DFT results

crystal, space group, system, theory, remark, result
SrPt2CuSi2, -, "film with its surfaces parallel to the (10-10) planes, thickness: approx. 11 Å, indexing: ordered cell, substitution: Ni for outermost Pt", r²SCAN, doubtful, DOS within ~0.2 eV of EF 0.364 states/eV per atom
Ba2IrO4, I4/mmm, "(100) surface, 4.0 Å film", HSE03, -, DOS within ~0.2 eV of EF 0.334 states/eV per atom
Co3Si, I4/mmm, -, EV93, -, DOS within ~0.2 eV of EF 1.115 states/eV per atom; mean carrier speed at the Fermi energy 2.272 10⁵ m/s; electron spin polarization in an energy window around EF -60.34 %; maximum local spin moment 1.369 μB
VGeSb, -, "film with its surfaces parallel to the (100) planes, thickness: approx. 7 Å, indexing: ordered cell, substitution: Ta for outermost V", GGA-PBEsol, -, DOS within ~0.2 eV of EF 0.813 states/eV per atom